Simulation summary

Calculations on In-doped 3C-SiC (F-43m) with 3.12% of the C sites substituted (1.5×10²¹ cm⁻³) (periodically repeated neutral dopants, lattice constants fixed at the undoped r2SCAN values, no SOC) with TASK on r2SCAN geometries (remark: not checked against measurements) yield a calculated mean energy of the majority-spin In p level in the gap (above the valence band edge) of 1.62 eV, a calculated bottom of the majority-spin In p level in the gap (above the valence band edge) of 1.25 eV, a calculated top of the majority-spin In p level in the gap (above the valence band edge) of 1.92 eV, an occupied fraction of the majority-spin In p-derived defect level in the energy gap of 100 % and a share on In of the majority-spin In p level in the gap of 31 %.
Calculations on 4H-SiC (P63mc) with In on 2.08% of the C sites (1.0×10²¹ cm⁻³) (periodic array of neutral dopants, site beside 4 Si (hexagonal), at the undoped r2SCAN lattice, site symmetry 3m, no spin-orbit coupling) with HSE06 on r2SCAN geometries (remark: not checked against measurements; another form is close in energy, and other methods may prefer it) yield a calculated mean energy of the majority-spin In p level in the gap (above the valence band edge) of 1.36 eV, a calculated bottom of the majority-spin In p level in the gap (above the valence band edge) of 1.25 eV, a calculated top of the majority-spin In p level in the gap (above the valence band edge) of 1.47 eV, an occupied fraction of the majority-spin In p-derived defect level in the energy gap of 100 % and a share on In of the majority-spin In p level in the gap of 31 %.
With HSE06 on r2SCAN geometries, we obtain for 3.0×10²¹ cm⁻³ In-doped SiC (polytype 4H, P63mc, C-site dopant fraction 6.25%) (neutral impurity under periodic boundary conditions, hexagonal-layer site surrounded by 4 Si, site-symmetry group 3m, cell held at the undoped r2SCAN lattice, without spin-orbit coupling) (remark: not checked against measurements; another form is close in energy, and other methods may prefer it) a calculated mean energy of the majority-spin In p level in the gap (above the valence band edge) of 2.19 eV, a calculated bottom of the majority-spin In p level in the gap (above the valence band edge) of 1.76 eV, a calculated top of the majority-spin In p level in the gap (above the valence band edge) of 2.67 eV, an occupied fraction of the majority-spin In p-derived defect level in the energy gap of 95 % and a share on In of the majority-spin In p level in the gap of 33 %.